Crystal, Space group, System, Method, Remark, Surface energy σ [J/m²]
BaNiF6(11-20), R-3m, thickness t = 11.0 Å, HISS+SOC, doubtful: it includes the strain energy of another functional's geometry, 0.2